crystal & symmetry & case & functional & remark & electron effective mass m* [mₑ] \\
\hline
lithium zinc oxide Li₁₀Zn₄O₉ & P4₂/nmc, #137 & under biaxial strain of +1% in the (001) plane & HSE06 & - & 0.52 \\
RbBrF2 & R-3m & - & PBEsol & - & 1.08 \\
barium tin sulfide Ba₅SnS₆ & C2/m, #12 & - & AM05 & doubtful & 0.43 \\
delafossite InAgO₂ & R3̄m, #166 & - & PBEsol & doubtful: the gap is so narrow that the bands may be inverted & 0.30 \\